Compound & Symmetry & Case & Method & Remark & Result \\
\hline
ordered NbAs₀.₅P₀.₅ & No. 7 & - & SevenNet-l3i5 (machine-learned potential) & - & average volume per atom 17.0 Å3/atom \\
MgZn₃S₂Se₂ & No. 156 & neutral Zn_Mg, 32-atom cell & PBEsol & - & theoretical maximum bandgap in the neighbourhood of the Fermi energy 1.433 eV; theoretical occupied-unoccupied gap 1.433 eV \\
B4 zinc monoxide & - & N_O, 1 in 18 & PBEsol & - & lattice constant a 3.222 Å; lattice parameter c 5.233 Å; mean dopant–neighbour distance over the 4 closest atoms 1.925 Å; volume change per atom -0.107 % \\
ordered Hf₀.₅Zr₀.₅Se₃ & - & 2D slab & PBEsol & - & maximum zone-centre vibrational frequency of the computational cell 286.5 cm⁻¹; E_mix (reference: ZrSe₃ and HfSe₃ sheets of the same type) 0.205 meV atom⁻¹ \\
MoWP2Br2 & - & sheet & SevenNet-0+D3(BJ) (machine-learned potential) & doubtful: the cell and its end members may not have kept one structure & E_mix (reference: MoPBr and WPBr sheets of the same type) 0.288 meV atom⁻¹ \\
CoNiSi₄ & No. 166 & (112̄0) face, 5.7 Å film & WC & - & WF 4.81 eV \\
In3P2As & Imm2 & (010) surface, 12.8 Å film & PBE & - & IP 5.04 eV \\
SnSi2Ge3 & P3m1 & neutral Sn-on-Ge antisite (next to 1 Si and 3 Sn), 24-atom cell, from the pure elements & PBE & doubtful: it includes the strain energy of another functional's geometry & formation energy E_f 0.87 eV \\